Simulation summary

formula, case, method, remark, result
Ruddlesden-Popper Ca5Zr4O13, "stress-free, space group Cmc21, the ideal Ruddlesden-Popper cell's axes a ≤ b", DFT (LDA), not checked against measurements, mean Zr polar displacement ⟨u_a⟩ 0.023 Å; average b-axis polar displacement of zirconium atoms 0.023 Å; average polar displacement of Zr along c 0.000 Å; polarization P from ionic displacements and formal charges 8.9 μC/cm2
perovskite SrZrO3 with 1 In for Zr and 1 interstitial H in 8 formula units, "lowest arrangement found, stress-free, space group P1, pseudocubic axes a ≤ b ≤ c", DFT-PBEsol, not checked against measurements; includes local shifts around the defects, mean Zr polar displacement ⟨u_a⟩ 0.010 Å; average b-axis polar displacement of zirconium atoms 0.005 Å; average polar displacement of Zr along c 0.021 Å